Relaxed structures from a DFT study of these cases:
- an N vacancy with added 2 H near the interface of Si3N4 on the polar faces of GaN
- an N vacancy near the interface of Si3N4 on the polar faces of GaN

They can include metastable forms and reference structures, such as a clean host or a free molecule. Learned potentials proposed many of the starting structures, and made any amorphous part.

A periodic cell (Ga75H23N145Si50, charge +1), relaxed in HSE06:
293
Lattice="11.4786 0 0 -0.4415 11.4701 0 -0.2932 -0.2245 23.9293" pbc="T T T"
H 7.183 10.322 0.028
N 10.159 1.226 0.44
N 0.027 6.622 0.543
N 9.182 4.399 0.686
N 6.985 1.969 0.814
N 3.834 2.714 0.842
N 0.758 3.56 0.835
N 6.123 4.981 0.756
N 2.159 8.86 0.837
N 10.53 9.634 0.785
N 4.304 11.093 0.791
N 1.68 0.433 0.862
N 3.049 5.78 0.879
N 8.295 7.357 0.923
N 5.255 8.08 0.896
N 7.403 10.406 1.009
Ga 8.732 2.5 1.247
Ga 10.124 7.839 1.344
Ga 9.219 10.97 1.306
Ga 0.394 1.679 1.361
Ga 5.685 3.178 1.411
Ga 10.948 4.872 1.414
Ga 7.838 5.562 1.449
Ga 4.745 6.264 1.413
Ga 1.775 7.033 1.367
Ga 0.83 10.183 1.388
Ga 6.524 0.28 1.462
Ga 3.368 0.904 1.458
Ga 2.575 4.088 1.462
Ga 3.908 9.339 1.495
Ga 6.989 8.617 1.556
N 0.336 1.757 3.335
N 8.778 2.521 3.265
N 10.951 4.845 3.334
N 10.087 7.855 3.308
N 9.199 10.948 3.288
N 6.517 0.212 3.409
N 3.46 0.963 3.407
N 5.638 3.277 3.371
N 2.554 4.016 3.406
N 7.857 5.561 3.373
N 4.799 6.33 3.386
N 1.676 7.101 3.351
N 3.893 9.375 3.413
N 0.796 10.132 3.362
N 6.983 8.623 3.461
Ga 1.663 0.464 3.97
Ga 10.068 1.25 3.973
Ga 6.995 2.014 3.954
Ga 3.885 2.752 4.021
Ga 0.786 3.527 3.987
Ga 9.193 4.283 3.974
Ga 6.085 5.046 4.019
Ga 3.008 5.821 3.978
Ga -0.068 6.615 4.008
Ga 8.33 7.345 4.008
Ga 2.105 8.873 4.015
Ga 10.508 9.658 3.962
Ga 7.435 10.437 3.998
Ga 4.327 11.169 4.05
Ga 5.211 8.095 4.057
N 1.661 0.483 5.945
N 10.057 1.25 5.934
N 6.979 2.013 5.929
N 0.785 3.545 5.945
N 9.188 4.302 5.93
N 10.494 9.666 5.923
N 3.878 2.774 5.975
N 6.088 5.059 5.967
N 2.998 5.833 5.952
N -0.088 6.607 5.957
N 8.31 7.363 5.953
N 5.199 8.116 5.995
N 2.107 8.896 5.965
N 7.419 10.431 5.951
N 4.319 11.178 5.992
Ga 6.532 0.233 6.585
Ga 3.425 0.991 6.588
Ga 0.344 1.763 6.577
Ga 8.735 2.521 6.571
Ga 5.649 3.271 6.586
Ga 2.552 4.053 6.59
Ga 10.951 4.819 6.579
Ga 7.856 5.576 6.562
Ga 4.758 6.325 6.605
Ga 1.685 7.111 6.589
Ga 10.07 7.893 6.58
Ga 6.975 8.644 6.573
Ga 3.869 9.394 6.604
Ga 0.778 10.172 6.584
Ga 9.179 10.939 6.576
N 3.426 1.004 8.541
N 0.337 1.782 8.541
N 8.724 2.537 8.53
N 5.639 3.275 8.548
N 10.957 4.837 8.539
N 7.843 5.593 8.507
N 1.685 7.129 8.544
N 10.063 7.916 8.53
N 6.956 8.652 8.527
N 9.159 10.95 8.532
N 6.512 0.23 8.552
N 2.549 4.062 8.566
N 4.754 6.326 8.569
N 3.859 9.391 8.552
N 0.769 10.181 8.553
Ga 9.174 4.336 9.122
Ga -0.087 6.642 9.137
Ga 8.294 7.379 9.122
Ga 1.663 0.502 9.171
Ga 10.05 1.26 9.155
Ga 6.965 2.01 9.173
Ga 3.87 2.779 9.183
Ga 0.789 3.553 9.197
Ga 6.097 5.053 9.163
Ga 2.978 5.849 9.204
Ga 5.195 8.123 9.155
Ga 2.094 8.913 9.2
Ga 10.477 9.702 9.199
Ga 7.4 10.428 9.169
Ga 4.287 11.178 9.159
N 8.296 7.396 11.047
N 1.659 0.528 11.104
N 10.03 1.274 11.101
N 9.181 4.378 11.056
N 6.107 5.024 11.133
N -0.082 6.688 11.073
N 5.187 8.097 11.114
N 7.37 10.423 11.145
N 4.244 11.138 11.104
N 6.966 1.997 11.152
N 3.871 2.787 11.166
N 0.793 3.58 11.209
N 2.961 5.867 11.191
N 2.079 8.936 11.181
N 10.434 9.757 11.188
Ga 6.437 0.195 11.711
Ga 8.755 2.594 11.679
Ga 5.644 3.245 11.75
Ga 10.94 4.918 11.651
Ga 7.853 5.642 11.736
Ga 4.775 6.298 11.725
Ga 10.044 7.934 11.718
Ga 6.962 8.618 11.714
Ga 3.409 0.975 11.811
Ga 0.318 1.756 11.791
Ga 2.576 4.067 11.792
Ga 1.632 7.175 11.83
Ga 3.87 9.346 11.763
Ga 0.747 10.249 11.788
Ga 9.076 11.028 11.802
H 0.261 1.557 13.339
H 3.533 1.04 13.389
H 0.74 10.375 13.391
N 8.986 2.94 13.532
N 6.126 0.042 13.562
N 10.836 5.219 13.609
N 4.978 6.154 13.642
N 9.979 7.823 13.624
N 6.969 8.285 13.611
N 8.097 5.755 13.663
H 2.599 5.433 13.797
N 1.4 7.285 13.797
N 3.994 8.769 13.841
N 9.055 -0.039 13.903
N 5.578 3.153 13.893
N 2.926 4.457 13.863
H 6.562 3.412 14.047
H 0.017 4.547 14.02
Si 9.188 4.553 14.094
Si 8.392 7.409 14.167
Si 5.471 7.667 14.238
H 4.262 9.698 14.197
Si -0.232 6.876 14.292
H 0.53 2.621 14.439
Si 4.655 4.688 14.427
H 9.358 10.907 14.405
Si 5.708 1.347 14.642
Si 6.997 11.158 14.615
Si 8.921 1.681 14.679
Si 2.392 8.378 14.744
N 0.615 3.34 15.163
N 7.347 1.364 15.289
Si 1.103 10.328 15.296
N 1.677 0.601 15.423
Si 2.194 3.872 15.383
N 9.263 4.237 15.749
N 10.838 10.459 15.659
N 10.225 1.731 15.825
N 3.418 2.716 15.787
N 4.734 0.459 15.916
N 5.72 7.643 15.936
N 8.489 7.838 15.873
N 6.627 10.164 15.933
N -0.372 6.777 16.034
N 4.739 4.824 16.134
Si 0.02 0.655 16.171
Si 3.087 1.129 16.244
Si 10.672 3.364 16.181
H 9.104 5 16.393
N 1.977 5.234 16.441
N 2.861 7.909 16.351
Si 7.072 8.579 16.461
Si 9.821 7.564 16.925
Si 4.558 3.315 16.997
Si 4.458 7.893 17.006
Si 5.328 10.849 16.95
H 6.471 2.06 17.111
N 1.384 10.007 17.076
Si 0.5 5.727 17.182
Si 3.479 5.395 17.261
Si -0.282 10.133 17.336
N -0.372 4.17 17.608
N 4.305 9.555 17.564
N 5.711 2.338 17.732
Si 2.584 9.109 17.738
H 6.851 6.016 17.847
N -0.124 0.271 17.937
N 2.591 1.359 17.868
N 10.331 8.876 17.965
N 9.435 6.392 18.103
N 6.87 0.108 18.198
N 3.509 3.963 18.193
N 4.168 6.644 18.183
N 7.106 8.752 18.172
H 2.093 0.582 18.277
N 0.639 6.718 18.614
H 8.72 2.12 18.782
Si 7.96 5.957 18.812
Si 2.702 2.686 18.938
Si 7.396 10.347 18.903
Si 10.089 3.86 19.047
N 9.688 2.18 19.074
Si 5.898 1.253 19.182
Si 10.406 0.656 19.371
N 8.384 4.392 19.356
Si 10.598 6.484 19.398
N 2.185 8.779 19.435
N 9.013 10.652 19.493
Si 6.535 8.104 19.746
Si 10.132 9.268 19.658
Si 4.327 6.24 19.896
N 5 -0.12 19.972
N 1.355 2.994 19.98
Si 1.635 7.213 19.99
N 3.896 2.225 20.064
N 10.967 4.938 20.074
N 5.46 4.858 20.2
N 2.601 5.812 20.299
N 7.525 6.828 20.255
N 9.92 7.744 20.336
N 4.937 7.899 20.328
N 6.673 9.731 20.337
N 6.438 2.442 20.384
N 2.166 0.288 20.5
Si 7.136 4.015 20.456
Si 1.157 4.616 20.629
N 0.001 9.862 20.601
Si 1.747 10.029 20.622
Si 3.797 0.688 20.81
Si 4.928 3.314 20.768
Si 4.811 9.709 20.84
N 11.012 0.913 21.117
Si 1.151 1.565 21.058
H -0.357 10.693 21.09
Si 8.714 7.34 21.484
H 0.177 8.188 21.515
N 0.715 7.324 21.572
N 3.165 9.873 21.713
Si 7.291 10.067 21.936
N 8.393 0.253 22.148
N 7.37 4.282 22.187
N 0.786 4.799 22.33
N 8.221 8.71 22.332
N 4.514 3.607 22.408
N 9.56 5.992 22.361
N 5.558 10.137 22.425
H 7.589 0.797 22.477
N 4.091 0.928 22.479
Si 9.823 1.236 22.496
N 1.681 2.272 22.543
N 10.127 3.008 22.52
H 5.484 6.098 22.552
Si -0.157 6.202 22.658
Si 8.976 4.371 22.845
Si 5.784 4.704 22.936
Si 0.381 3.324 23.045
Si 4.076 10.823 22.978
Si 3.428 2.387 23.055
H 1.926 8.637 23.747
H 10.167 9.39 23.695
H 7.95 7.301 23.845
H 4.999 7.91 23.808

A periodic cell (Ga75H23N145Si50, charge +1), relaxed in HSE06:
293
Lattice="11.4786 0 0 -0.4415 11.4701 0 -0.2932 -0.2245 23.9293" pbc="T T T"
H 7.195 10.318 0.029
N 10.165 1.22 0.443
N 0.035 6.618 0.541
N 9.189 4.394 0.686
N 6.993 1.963 0.813
N 3.842 2.708 0.842
N 0.765 3.555 0.836
N 6.13 4.975 0.755
N 2.166 8.855 0.838
N 10.537 9.629 0.787
N 4.311 11.086 0.79
N 1.687 0.428 0.859
N 3.056 5.775 0.876
N 8.303 7.352 0.924
N 5.262 8.075 0.897
N 7.411 10.401 1.01
Ga 8.737 2.496 1.253
Ga 10.132 7.834 1.347
Ga 9.226 10.964 1.313
Ga 0.403 1.674 1.365
Ga 5.693 3.172 1.413
Ga 10.955 4.867 1.415
Ga 4.751 6.259 1.415
Ga 1.783 7.028 1.369
Ga 0.837 10.178 1.392
Ga 6.532 0.275 1.465
Ga 3.374 0.897 1.46
Ga 2.584 4.083 1.464
Ga 7.845 5.557 1.451
Ga 3.915 9.333 1.498
Ga 6.996 8.611 1.559
N 0.344 1.751 3.337
N 8.786 2.516 3.268
N 10.958 4.841 3.334
N 10.095 7.85 3.309
N 9.206 10.944 3.292
N 6.524 0.207 3.41
N 3.467 0.957 3.407
N 5.646 3.272 3.37
N 2.562 4.012 3.405
N 7.864 5.556 3.374
N 4.806 6.324 3.386
N 1.683 7.096 3.351
N 3.901 9.37 3.414
N 0.803 10.128 3.365
N 6.991 8.618 3.462
Ga 1.671 0.46 3.976
Ga 10.076 1.246 3.978
Ga 7.002 2.009 3.958
Ga 3.892 2.747 4.023
Ga 0.794 3.523 3.989
Ga 9.201 4.279 3.978
Ga 6.092 5.041 4.022
Ga 3.016 5.816 3.981
Ga -0.061 6.61 4.011
Ga 8.338 7.34 4.011
Ga 2.112 8.868 4.017
Ga 10.515 9.653 3.966
Ga 7.442 10.432 4.002
Ga 5.218 8.09 4.06
Ga 4.334 11.164 4.053
N 1.668 0.48 5.949
N 10.065 1.246 5.938
N 6.987 2.009 5.931
N 0.793 3.542 5.944
N 9.197 4.298 5.932
N 10.501 9.662 5.926
N 3.886 2.769 5.973
N 6.095 5.054 5.967
N 3.006 5.828 5.951
N -0.081 6.603 5.958
N 8.318 7.358 5.954
N 5.206 8.112 5.996
N 2.114 8.891 5.966
N 7.427 10.427 5.954
N 4.326 11.174 5.994
Ga 6.539 0.229 6.588
Ga 3.434 0.989 6.593
Ga 0.352 1.763 6.582
Ga 8.742 2.517 6.576
Ga 5.655 3.267 6.59
Ga 2.56 4.049 6.593
Ga 10.96 4.814 6.585
Ga 7.863 5.571 6.565
Ga 4.764 6.32 6.609
Ga 1.694 7.106 6.592
Ga 10.078 7.888 6.584
Ga 6.981 8.639 6.576
Ga 3.876 9.389 6.608
Ga 0.786 10.167 6.586
Ga 9.186 10.935 6.581
N 3.434 1.004 8.545
N 0.346 1.783 8.547
N 8.731 2.533 8.534
N 5.644 3.27 8.548
N 10.967 4.832 8.543
N 7.851 5.589 8.508
N 1.692 7.125 8.544
N 10.07 7.912 8.533
N 6.963 8.648 8.529
N 9.166 10.947 8.539
N 6.519 0.226 8.554
N 2.558 4.059 8.56
N 4.762 6.321 8.567
N 3.865 9.387 8.555
N 0.777 10.175 8.556
Ga 9.184 4.334 9.125
Ga -0.077 6.638 9.143
Ga 8.3 7.374 9.125
Ga 1.671 0.498 9.165
Ga 10.059 1.259 9.156
Ga 6.969 2.008 9.177
Ga 3.874 2.783 9.201
Ga 0.809 3.557 9.214
Ga 6.102 5.047 9.167
Ga 2.984 5.84 9.214
Ga 5.2 8.115 9.158
Ga 2.102 8.904 9.204
Ga 10.485 9.696 9.2
Ga 7.403 10.423 9.171
Ga 4.293 11.175 9.161
N 8.301 7.393 11.049
N 1.663 0.519 11.1
N 10.042 1.273 11.107
N 9.188 4.376 11.058
N 6.112 5.016 11.131
N -0.073 6.687 11.076
N 5.193 8.094 11.115
N 7.374 10.419 11.149
N 4.249 11.135 11.107
N 6.975 1.992 11.155
N 3.871 2.792 11.169
N 0.811 3.584 11.221
N 2.966 5.866 11.177
N 2.084 8.929 11.19
N 10.444 9.754 11.197
Ga 10.951 4.915 11.65
Ga 6.441 0.193 11.714
Ga 8.76 2.595 11.675
Ga 7.852 5.637 11.734
Ga 4.768 6.288 11.726
Ga 10.05 7.926 11.72
Ga 6.964 8.61 11.717
Ga 3.417 0.988 11.789
Ga 0.334 1.767 11.761
Ga 5.644 3.237 11.763
Ga 1.651 7.15 11.846
Ga 3.876 9.34 11.762
Ga 0.758 10.239 11.771
Ga 9.08 11.024 11.791
Ga 2.588 4.095 11.918
H 0.308 1.544 13.327
H 3.48 1 13.381
H 0.758 10.42 13.415
N 9.009 2.936 13.53
N 6.117 0.04 13.568
N 10.841 5.226 13.609
N 4.989 6.127 13.629
N 9.975 7.833 13.627
N 6.968 8.277 13.616
N 8.108 5.753 13.659
N 2.961 4.274 13.81
N 1.369 7.331 13.785
N 3.995 8.746 13.844
N 9.049 -0.039 13.899
N 5.596 3.126 13.895
H 0.044 4.576 14.013
H 6.568 3.403 14.078
Si 9.199 4.555 14.089
Si 8.393 7.404 14.165
Si 5.474 7.628 14.233
H 4.266 9.67 14.211
Si -0.232 6.884 14.286
H 0.456 2.69 14.376
Si 4.562 4.654 14.367
H 9.344 10.897 14.39
H 1.707 1.054 14.483
Si 5.717 1.36 14.64
Si 6.99 11.149 14.614
Si 8.907 1.681 14.669
Si 2.405 8.335 14.733
N 0.616 3.323 15.161
N 7.349 1.355 15.295
Si 2.221 3.881 15.288
Si 1.098 10.263 15.258
N 1.718 0.596 15.393
N 9.267 4.236 15.745
N 10.857 10.462 15.679
N 10.201 1.734 15.833
N 3.399 2.674 15.84
N 4.76 0.429 15.938
N 5.723 7.629 15.935
N 8.498 7.832 15.875
N 6.644 10.153 15.936
N -0.365 6.776 16.032
N 4.7 4.806 16.096
Si -0.078 0.637 16.235
Si 10.681 3.373 16.175
Si 3.167 1.103 16.325
H 9.104 5 16.388
N 1.971 5.215 16.417
N 2.856 7.921 16.358
Si 7.077 8.564 16.458
Si 9.833 7.558 16.923
Si 4.556 3.316 16.988
Si 4.462 7.87 17.005
N 1.442 10.09 17.048
Si 5.356 10.827 16.961
H 6.469 2.056 17.107
Si 3.464 5.376 17.234
Si 0.513 5.715 17.167
Si -0.228 10.126 17.357
N -0.372 4.161 17.609
N 4.329 9.537 17.571
N 5.71 2.333 17.73
Si 2.608 9.125 17.723
H 6.855 6.012 17.846
N 2.583 1.315 17.902
N -0.124 0.262 17.953
N 10.38 8.867 17.967
N 9.439 6.392 18.103
N 6.888 0.102 18.203
N 3.509 3.961 18.198
N 4.161 6.622 18.169
N 7.119 8.744 18.17
H 2.169 0.531 18.38
N 0.647 6.702 18.607
H 8.735 2.106 18.741
Si 7.966 5.952 18.81
Si 2.706 2.685 18.939
Si 7.406 10.334 18.906
Si 10.092 3.852 19.047
N 9.69 2.168 19.079
Si 5.908 1.249 19.178
Si 10.4 0.651 19.406
N 8.388 4.385 19.351
Si 10.607 6.473 19.394
N 2.173 8.785 19.41
N 9.024 10.639 19.493
Si 6.54 8.093 19.743
Si 10.145 9.257 19.66
Si 4.328 6.225 19.88
N 5.005 -0.126 19.965
N 1.356 2.986 19.98
Si 1.641 7.207 19.976
N 3.896 2.219 20.066
N 10.969 4.928 20.074
N 5.466 4.849 20.196
N 2.605 5.808 20.299
N 7.532 6.82 20.256
N 9.927 7.735 20.332
N 4.938 7.888 20.312
N 6.679 9.72 20.337
N 6.443 2.434 20.383
N 2.171 0.28 20.506
Si 7.142 4.008 20.454
Si 1.162 4.612 20.628
N 0.009 9.858 20.601
Si 1.755 10.021 20.623
Si 3.806 0.681 20.811
Si 4.933 3.308 20.766
Si 4.818 9.699 20.834
N 11.018 0.906 21.125
Si 1.159 1.561 21.063
H -0.351 10.68 21.102
Si 8.722 7.332 21.483
H 0.18 8.179 21.508
N 0.723 7.319 21.562
N 3.173 9.862 21.706
Si 7.297 10.059 21.937
N 8.399 0.247 22.146
N 7.378 4.276 22.184
N 0.793 4.793 22.328
N 8.232 8.705 22.329
N 4.522 3.599 22.406
N 9.569 5.986 22.359
N 5.563 10.127 22.421
H 7.592 0.792 22.465
N 4.098 0.919 22.478
Si 9.825 1.231 22.51
N 1.69 2.267 22.545
N 10.134 3.002 22.521
H 5.486 6.089 22.548
Si -0.149 6.198 22.657
Si 8.983 4.366 22.845
Si 5.791 4.697 22.936
Si 0.389 3.32 23.047
Si 4.083 10.813 22.978
Si 3.437 2.38 23.056
H 1.932 8.632 23.748
H 10.174 9.386 23.698
H 7.958 7.295 23.846
H 5.006 7.904 23.809

A periodic cell (Ga75H23N145Si50, net moment 1 μB), relaxed in HSE06:
293
Lattice="11.4786 0 0 -0.4415 11.4701 0 -0.2932 -0.2245 23.9293" pbc="T T T"
H 7.191 10.338 0.028
N 10.154 1.229 0.464
N 0.029 6.62 0.532
N 9.179 4.402 0.685
N 6.121 4.982 0.744
N 6.986 1.971 0.814
N 3.835 2.715 0.835
N 0.759 3.56 0.832
N 2.159 8.863 0.831
N 10.529 9.637 0.783
N 4.303 11.095 0.789
N 1.678 0.436 0.86
N 3.049 5.782 0.871
N 8.296 7.36 0.916
N 5.255 8.083 0.89
N 7.404 10.41 1.011
Ga 8.729 2.506 1.256
Ga 10.126 7.839 1.337
Ga 9.218 10.97 1.317
Ga 0.397 1.683 1.367
Ga 5.684 3.181 1.404
Ga 10.947 4.874 1.407
Ga 7.835 5.566 1.441
Ga 4.746 6.266 1.403
Ga 1.774 7.035 1.358
Ga 0.83 10.186 1.387
Ga 6.522 0.282 1.461
Ga 3.368 0.906 1.454
Ga 2.577 4.089 1.455
Ga 3.908 9.341 1.492
Ga 6.989 8.619 1.551
N 0.34 1.76 3.337
N 8.781 2.525 3.268
N 10.953 4.849 3.327
N 1.678 7.105 3.342
N 10.091 7.859 3.301
N 9.202 10.952 3.293
N 6.519 0.215 3.407
N 3.462 0.966 3.402
N 5.641 3.281 3.363
N 2.557 4.02 3.398
N 7.859 5.565 3.365
N 4.802 6.334 3.375
N 3.896 9.379 3.409
N 0.798 10.137 3.359
N 6.986 8.627 3.454
Ga 1.667 0.468 3.973
Ga 10.072 1.255 3.978
Ga 6.997 2.018 3.953
Ga 3.888 2.756 4.018
Ga 0.789 3.533 3.986
Ga 9.196 4.29 3.974
Ga 6.088 5.051 4.014
Ga 3.012 5.826 3.972
Ga -0.065 6.618 4.004
Ga 8.333 7.35 4.005
Ga 2.107 8.876 4.012
Ga 10.512 9.66 3.964
Ga 7.437 10.44 3.999
Ga 4.329 11.172 4.049
Ga 5.215 8.098 4.053
N 1.667 0.489 5.944
N 10.065 1.256 5.935
N 6.987 2.018 5.923
N 0.789 3.55 5.938
N 9.194 4.308 5.926
N 3.004 5.84 5.94
N -0.084 6.612 5.949
N 8.315 7.369 5.946
N 10.5 9.672 5.921
N 7.425 10.436 5.948
N 3.884 2.78 5.966
N 6.093 5.066 5.957
N 5.205 8.121 5.987
N 2.111 8.901 5.958
N 4.324 11.184 5.989
Ga 6.54 0.239 6.585
Ga 3.432 0.999 6.591
Ga 0.351 1.771 6.585
Ga 8.741 2.527 6.574
Ga 5.656 3.278 6.582
Ga 2.556 4.061 6.586
Ga 10.958 4.824 6.583
Ga 7.861 5.582 6.562
Ga 4.761 6.331 6.605
Ga 1.691 7.116 6.588
Ga 10.076 7.897 6.58
Ga 6.978 8.65 6.575
Ga 3.874 9.397 6.603
Ga 0.785 10.177 6.589
Ga 9.185 10.945 6.58
N 6.524 0.236 8.546
N 3.438 1.015 8.54
N 0.349 1.789 8.546
N 8.733 2.542 8.528
N 5.652 3.283 8.532
N 2.552 4.073 8.544
N 10.967 4.841 8.537
N 7.851 5.601 8.5
N 1.691 7.135 8.534
N 10.07 7.924 8.524
N 6.961 8.66 8.523
N 3.864 9.394 8.543
N 9.168 10.959 8.53
N 4.76 6.332 8.559
N 0.779 10.187 8.553
Ga 9.183 4.344 9.123
Ga -0.078 6.649 9.14
Ga 8.3 7.388 9.123
Ga 1.675 0.507 9.177
Ga 10.06 1.269 9.164
Ga 6.971 2.019 9.178
Ga 3.879 2.807 9.18
Ga 0.809 3.564 9.22
Ga 6.102 5.06 9.165
Ga 2.982 5.85 9.213
Ga 5.198 8.126 9.162
Ga 2.103 8.912 9.208
Ga 10.484 9.709 9.202
Ga 7.41 10.434 9.175
Ga 4.299 11.179 9.151
N 9.186 4.387 11.05
N 8.301 7.411 11.041
N 1.685 0.53 11.115
N 10.045 1.285 11.108
N 3.882 2.832 11.127
N 6.112 5.032 11.122
N -0.076 6.698 11.067
N 5.19 8.104 11.114
N 7.388 10.428 11.145
N 4.264 11.134 11.088
N 6.977 2.003 11.15
N 0.81 3.589 11.217
N 2.965 5.875 11.169
N 2.087 8.932 11.179
N 10.442 9.767 11.18
Ga 10.951 4.925 11.649
Ga 6.452 0.197 11.714
Ga 3.46 1.023 11.73
Ga 8.764 2.607 11.684
Ga 7.851 5.654 11.724
Ga 4.765 6.297 11.731
Ga 10.052 7.943 11.719
Ga 6.961 8.624 11.72
Ga 0.338 1.77 11.794
Ga 5.648 3.253 11.769
Ga 1.649 7.155 11.849
Ga 3.871 9.347 11.781
Ga 0.76 10.24 11.788
Ga 9.09 11.039 11.818
Ga 2.585 4.104 11.918
H 3.756 1.168 13.283
H 0.297 1.504 13.339
H 0.685 10.307 13.386
N 9.001 2.966 13.536
N 6.143 0.019 13.558
N 10.825 5.241 13.59
N 8.092 5.778 13.638
N 4.971 6.134 13.632
N 9.967 7.851 13.626
N 6.949 8.289 13.615
N 2.954 4.256 13.806
N 1.363 7.293 13.774
N 9.075 -0.009 13.908
N 5.607 3.145 13.875
N 3.958 8.757 13.851
H 0.012 4.571 14.012
H 2.482 0.689 14.137
H 6.573 3.43 14.071
Si 9.188 4.59 14.081
Si 8.381 7.421 14.16
Si 5.449 7.642 14.234
H 4.225 9.677 14.23
Si -0.24 6.884 14.276
H 0.448 2.609 14.415
Si 4.55 4.65 14.368
H 9.398 10.988 14.427
Si 5.726 1.354 14.621
Si 7.014 11.16 14.619
Si 8.882 1.718 14.684
Si 2.329 8.344 14.751
N 2.276 0.334 15.058
N 0.566 3.346 15.113
N 7.335 1.371 15.275
Si 2.193 3.836 15.276
Si 1.117 10.305 15.302
N 9.267 4.331 15.736
N -0.563 10.708 15.742
N 3.407 2.66 15.83
N 5.714 7.644 15.934
N 8.495 7.836 15.873
N 4.886 0.475 15.975
N 10.018 1.803 15.958
N -0.365 6.79 16.027
N 6.687 10.164 15.95
N 4.696 4.801 16.095
Si 10.643 3.398 16.168
Si 3.239 1.048 16.253
H 9.126 5.107 16.365
N 1.954 5.193 16.404
N 2.838 7.929 16.369
Si -0.142 0.866 16.47
Si 7.077 8.568 16.462
Si 9.839 7.581 16.92
Si 4.546 3.304 16.984
Si 4.445 7.878 17.002
Si 5.397 10.842 16.965
H 6.463 2.068 17.113
N 1.43 10.117 17.09
Si 3.448 5.362 17.22
Si 0.503 5.712 17.158
Si -0.243 10.21 17.378
N 11.08 4.168 17.613
N 4.332 9.55 17.563
Si 2.603 9.142 17.728
N 2.618 1.269 17.845
N 5.724 2.361 17.754
H 6.844 6.022 17.842
N 10.367 8.909 17.945
N -0.18 0.244 18.134
N 9.431 6.412 18.097
N 6.91 0.104 18.231
N 3.487 3.946 18.19
N 4.148 6.611 18.158
N 7.11 8.739 18.18
H 2.202 0.479 18.31
N 0.638 6.702 18.602
H 8.761 2.089 18.698
Si 7.96 5.959 18.799
Si 2.685 2.644 18.896
Si 7.397 10.32 18.934
Si 10.078 3.84 19.058
Si 5.915 1.25 19.179
N 9.652 2.162 19.181
N 8.375 4.392 19.342
Si 10.599 6.468 19.385
N 2.174 8.78 19.419
Si 10.346 0.633 19.519
N 8.984 10.605 19.589
Si 6.519 8.079 19.744
Si 10.145 9.258 19.655
Si 4.31 6.215 19.865
N 5.001 -0.127 19.972
N 1.337 2.96 19.962
Si 1.634 7.201 19.969
N 3.868 2.218 20.058
N 10.96 4.925 20.074
N 5.453 4.847 20.191
N 2.591 5.794 20.29
N 7.523 6.816 20.255
N 9.925 7.73 20.323
N 4.918 7.873 20.314
N 6.425 2.434 20.396
Si 7.128 4.008 20.444
N 6.645 9.702 20.351
N 2.163 0.271 20.51
Si 1.155 4.595 20.609
N 0.005 9.834 20.633
Si 1.747 10.013 20.628
Si 3.796 0.684 20.803
Si 4.912 3.306 20.751
Si 4.806 9.694 20.839
Si 1.15 1.55 21.062
H -0.356 10.646 21.146
N 11.008 0.887 21.196
Si 8.717 7.332 21.472
H 0.185 8.179 21.508
N 0.719 7.312 21.561
N 3.165 9.855 21.717
Si 7.289 10.049 21.938
N 8.386 0.241 22.175
N 7.369 4.28 22.178
N 0.787 4.786 22.317
N 8.221 8.694 22.335
N 4.509 3.603 22.397
N 9.562 5.985 22.356
N 5.554 10.122 22.433
H 7.576 0.783 22.49
N 4.089 0.921 22.475
Si 9.813 1.231 22.539
N 1.683 2.268 22.541
N 10.121 3.004 22.534
H 5.477 6.094 22.54
Si -0.154 6.193 22.64
Si 8.972 4.369 22.84
Si 5.78 4.7 22.92
Si 3.428 2.383 23.046
Si 0.381 3.319 23.041
Si 4.075 10.816 22.974
H 1.927 8.642 23.742
H 10.163 9.395 23.694
H 7.953 7.312 23.838
H 5 7.919 23.802
